Task: estimate the DFT (r2SCAN) result for TiRu3 (P63/mmc).
Answer: volume 14.0 Å³ per atom